{"formula": "Ag2NiSn", "sg": "F-43m, #216", "xc": "LDA", "cell volume per atom [Å³/atom]": 15.6}